| formula | space group | case | functional | result |
|---|---|---|---|---|
| ZrCuSn | P63mc | +1% biaxial strain in the (0001) plane | r2SCAN | volume 19.0 Å^3/atom |
| YNbSe₄ | C2/c, no. 15 | (010)-plane biaxial strain: -1% | r2SCAN | longest Nb–neighbour distance in the first coordination sphere 2.717 angstrom; strain perpendicular to the (010) plane 0.912 % |
| MoWS₆ | C2/m, no. 12 | - | PBEsol | K0 85 GPa |
| InGa₂P₃ | I-4m2, no. 119 | - | PBEsol | min. optical phonon freq. at Γ (imag. as negative) 71.56 cm^-1; lattice thermal conductivity (κxx + κyy + κzz)/3 at 300 K 45.34 W/(m·K); phonon thermal conductivity perpendicular to the c-axis at 300 K 51.31 W/(m·K); isotropic average of the lattice thermal conductivity tensor at 300 K in the absence of isotopic disorder 47.42 W/(m·K) |